We ran r2SCAN+rVV10 on the etch step CHF3(g) → CF2 (near the surface, with no covalent bond to it) + F (on 1 Al) + H (on 1 O) (CHF3 breaking its C-F bond) on Al2O3 (amorphous, clean surface) (A_cell = 1.11 nm²) (remark: one patch of a glass that a learned potential made; charges from the smooth valence density) and found that its q_Bader summed over the atoms from the gas (adsorbed product state) is -0.15 e. We ran HSE06 on substitutional carbon on the oxygen site paired with substitutional tin on the hafnium site in monoclinic HfO2 in P2_1/c, no. 14 (global-minimum configuration found for each charge state) (remark: not checked against measurements) and found that its relaxation volume of the defect with charge +4, electron chemical potential at the VBM is 13.4 Å³, its relaxation volume ΔV_rel of the +4 charge state, Fermi energy at the conduction band edge is 13.7 Å³, its formation energy shift per percent of tensile biaxial (001) strain, q = +4, at E_F = E_V is -87 meV/% and its strain derivative of the defect formation energy under uniaxial tension along [100], charge state +4, Fermi level at the VBM is 77 meV/%. We ran r2SCAN+rVV10 on the band of the S-H stretch of SH bonded to Hf (one mode per cell) at the reacting site after the step O-HfBr3* + H2S → O-HfBr2(SH)* + HBr (earlier: HfBr4 binds at O-H and loses Br as HBr) on low-cristobalite SiO2(101) (single-silanol coverage: 4.9 nm⁻²) (1.6 nm² per periodic cell) (remark: such values missed their lab check in r2SCAN+rVV10; the product may have lower forms) and found that its harmonic frequency is 2661 1/cm, its anharmonic wavenumber ν̃_anh (Morse approximation) is 2554 1/cm and its harmonic frequency of the deuterated isotopologue (D replacing H) is 1910 1/cm. When an O atom (bonded to 3 Ga; 3.03 Å from the defect) at an O vacancy with one H 2.3 Å away (charge -1; as H on metal; the missing O was bonded to 1 In and 3 Ga; the metals nearest to the vacant site are Ga at 1.6 Å, Ga at 1.7 Å, Ga at 2.3 Å, In at 2.7 Å and Ga at 3.3 Å) in amorphous oxide of In and Ga in the atomic ratio 1:2 is calculated with HSE06 on r2SCAN geometries (remark: such values missed their lab check; a learned potential made the glass; metals trap two of the electrons, and in HSE06 such forms are almost never as stable as charge +1), the ¹⁷O C_Q is 5.40 MHz. We ran r2SCAN on Al3Ti in I4/mmm, no. 139 (tI8 D0₂₂, shear loading on (001) toward [010], all other stresses relaxed) and found that its shear stress (true) at 21% applied shear strain is 16.6 GPa, its shear stress (true) at 22.8% applied shear strain is 17.0 GPa, its shear stress (true) at 23.6% applied shear strain is 16.9 GPa and its shear stress (true) at 24.1% applied shear strain is 16.6 GPa. We ran r2SCAN+rVV10 on the band of the antisymmetric Ru-O stretch of O bonded to three Ru (3 modes per cell) at the reacting site after the step RuO4 → RuO3* + O* on Ru(0001) (clean) (1.0 nm² per periodic cell) (remark: the product may have lower forms) and found that its d_avg of the bonds involved in the stretching mode is 1.977 Å and its interatomic force constant along the bond axis, from the Cartesian Hessian is 9.2 eV/Å². When an AbA–CaC–BcB–CaC–AbA–BcB-stacked 6-layer WSe2 (registry given bottom first, anions in caps) is calculated with HSE06-D3(BJ) on r2SCAN+rVV10 geometries (remark: not checked against measurements), the electrostatic potential offset between vacuum plateaus (top minus bottom) is -46.6 mV and the out-of-plane dipole moment per unit area P_2D (positive upward) is -0.413 pC/m. We ran r2SCAN on Ag migration by the vacancy mechanism in Hf in P63/mmc (on Hf's site, paired with a vacancy of Hf) and found that its transition-state silver magnetic moment is 0 μ_B, its V_rel (saddle point) is -14.3 Å³ and its d_min(Ag-Hf) at the TS is 2.78 Å. When O substituting for Si at the Lomer dislocation in Si in Fd-3m, no. 227 (Burgers vector 1/2⟨110⟩, line along ⟨110⟩, glide plane (001), core structure: 5/7 ring, one defect per 15.4 Å of line) is calculated with r2SCAN (remark: this method missed its lab check; the crystal between the cell's cores is strongly sheared), the segregation energy to the dislocation with E_F at VBM + 0.21 eV, sign chosen so that positive means attraction is 1.61 eV and the segregation energy to the dislocation with E_F at VBM + 0.54 eV, sign chosen so that positive means attraction is 1.61 eV. When the etch step (*Si)3CH + Cl(g) → (*Si)3C• + HCl(g) (Cl• taking H) on 4H-SiC(000-1), with one H on each top C atom (0.98 nm² cell) is calculated with rev-vdW-DF2//r2SCAN+rVV10 (remark: r2SCAN+rVV10 missed its lab check on barriers; no saddle was found; on the hexagonally stacked one of this polytype's two terraces; semilocal DFT tends to lower or remove radicals' barriers; the gas has taken charge in one state, which semilocal DFT tends to put too low), the activation energy from the adsorbed state is 1.15 eV.